HSE06 predicts that Hf on Ga's site in zinc-blende GaAs (space group F-43m) (charge 0, spin 1/2, about D2 symmetry, nucleus: Hf with 4 As at 2.58 to 2.59 Å, part of the defect and with the most spin) has a spin density integrated over the atom's Voronoi cell of 0.639 electrons, a s-projected spin magnetization within the atom's PAW sphere of 0.004 electrons, a local p-channel spin population (PAW-sphere projection) of 0.003 electrons and a d-orbital spin population in the atom's PAW sphere of 0.447 electrons.

rev-vdW-DF2 gives subsurface Cl_i in Cu(100) (1.7 Cl atoms/nm², most stable site 2.15 to 4.3 Å deep) (remark: metastable, as a structure with a displaced host atom lies over 1 eV lower) a perpendicular height of chlorine measured from the outermost atoms of the clean surface of -3.87 Å, a shortest d(Cl–Cu) of 2.11 Å and a Bader charge on Cl of -0.59 e.

binary-encounter-Bethe (BEB) theory on G0W0 levels//ωB97X-D3(BJ) predicts that gaseous AsO2H (name: hydridodioxoarsenic) (remark: not checked against measurements) has a total electron impact ionisation cross-section at 100 eV of 6.70 Å², a total electron impact ionisation cross-section at 200 eV of 5.57 Å², a total electron impact ionisation cross-section at 500 eV of 3.40 Å² and a total electron impact ionisation cross-section at 1000 eV of 2.09 Å².

PBEsol on r2SCAN geometries predicts that a Sc_Al center in platinum dialuminide (PtAl2) (space group Fm-3m, cubic) (remark: not checked against measurements) has a dissolution energy of Sc with elemental bulk Sc and Al as reference states of -0.03 eV.

HSE06 gives an oxygen vacancy (V_O) in the vicinity of the β-Ga2O3(-201)/amorphous SiO2 interface (2.9 Å into the β-Ga2O3 from interface 1, at a site bonded to 4 Ga) (remark: one site in one model) a total spin moment in charge state -1 of 1 μ_B, a d_min(Ga–Ga) across the vacancy, q = -1 of 2.53 Å and a peak single-atom spin from Hirshfeld population analysis, on Ga, in the -1 charge state of 0.45 μ_B.

PBEsol gives the band of the W-O stretch of O bonded to Mo and W (mixed with the Mo-O stretch of O bonded to Mo and W; one mode per cell) at the reacting site after the step MoO2Cl2 → MoO2Cl* + Cl* on W(110) with no preadsorbed species (1.1 nm² cell) (remark: not checked against measurements; the product may have lower forms) an infrared intensity I⊥ (per cell, field perpendicular to the surface plane) of 9.3 km/mol.

r2SCAN+rVV10 predicts that the ligand transfer O* + Hacnac → O-H* + acnac* (acnac = 4-iminopent-2-en-2-olate), which hands acnac to a top Si atom (originally bonded to 4 O) on amorphous SiO2 with a free OH coverage of 1.4 per nm² (1.45 nm² cell) (remark: not checked against measurements; a higher saddle may lie on the way; another Si also takes a fifth neighbour, which the equation doesn't show; one patch of a glass that a learned potential made; the barrier may be largely the molecule's release from another site; the site is in a strained three-membered ring; the surface is metastable, as it has a lower form) has a barrier height measured from the adsorbed state of 2.03 eV, an ETS − E_separated reactants of -0.27 eV and an Ea,rev of 0.89 eV.

PBEsol on HSE06 geometries gives Ru on Zr's site in monoclinic ZrO2 (space group P21/c) (charge +2, spin 1, about C1 symmetry, nucleus: Zr with 7 O at 2.04 to 2.27 Å, 3.45 Å from the atom with the most spin) (remark: hardly checked against measurements for such a metal; the ground state is unsure; the isotropic part is numerically unsure by about 3 MHz; the isotropic part lacks core polarization) an isotropic component of the ⁹¹Zr hyperfine tensor of -5.19 MHz.

rev-vdW-DF2//r2SCAN+rVV10 gives the ligand transfer F* + B(CH3)3 → CH3* + BF(CH3)2, which hands CH3 to the added Al atom (originally bonded to 5 F) on α-AlF3(01-12) with one added AlF3 unit (1.92 nm² cell) (remark: r2SCAN+rVV10 missed its lab check on barriers; a higher saddle may lie on the way; the saddle covers only a later part of the step; the saddle covers only part of the step) a reverse barrier from the adsorbed products of 0.68 eV.

HSE06 on r2SCAN geometries gives an O atom (bonded to 3 In and 1 Ga; 2.34 Å from the defect) at an O vacancy (charge 0; the missing O was bonded to 2 In and 2 Ga; nearest metals In at 1.8 Å, Ga at 1.8 Å, In at 2.1 Å, Ga at 2.3 Å and Ga at 3.7 Å) in amorphous In-Ga oxide (In:Ga = 2:1) (remark: such values missed their lab check; a learned potential made the glass) a NQCC C_Q for ¹⁷O of 3.85 MHz.

rev-vdW-DF2//r2SCAN+rVV10 gives the reaction O-H* + Ga(acac)3 → O-Ga(acac)2* + Hacac (first ligand exchange) on hydroxylated β-Ga2O3(010) with a terminal-OH coverage of 5.8 per nm² and a bridging-OH coverage of 5.8 per nm² (1.37 nm² cell) (remark: r2SCAN+rVV10 missed its lab check on barriers; the path ends above the lowest product, and the step's own rise may be far lower) an effective energy barrier including the desorption step (largest climb from any state to any later state) of 1.19 eV.

PBEsol predicts that zinc blende ZnO with Li on 25% of the cation sites and Ga on 25% of the cation sites (stress-free, one quasi-random Zn24Li12Ga12O48 cell) (remark: not checked against measurements) has an energy relative to the wurtzite-type (B4) structure of 12.7 meV per formula unit.